| Formula | Symmetry | Case | Method | Remark | Result |
|---|---|---|---|---|---|
| Mn3BaAs3 (0001) surface | P6_3/m | 4.1 Å thick | r2SCAN | - | largest local spin magnetic moment μ_spin 4.146 Bohr magnetons |
| Ti3ZrN2 | Amm2 | - | MS1 | - | density of states within about 0.2 eV of the Fermi energy 0.461 states/eV per atom |
| Fe5Mn3 | R-3m | - | PBEsol | not the ground state; doubtful | enthalpy of formation 0.0 eV atom⁻¹ |
| AlAgMg2S4 | I-42m | - | r2SCAN+rVV10 | - | calculated lowest direct band-gap energy E_dir 3.147 eV |
| BiAsSe | Pnma | Sn substituting for As, 1 in 8 | HSE06 | doubtful: it includes the strain energy of another functional's geometry | substitutional energy 0.5 eV |
| ZnCd2MgS4 (11-20) surface | R3m | 6.0 Å thick | r2SCAN | - | calculated bandgap energy 2.6 eV |
| stannite ZnCu2SiTe4 | I-42m | point defect As_Zn, 1 in every 4 substituted | TPSSh | - | calculated energy of the lowest unoccupied state relative to the highest occupied state 0.000 eV |
| La2SeF2Cl2 | R-3m | nanosheet, 2-layer stack | vdW-DF2 | - | energy of cleavage 0.3 J/m2 |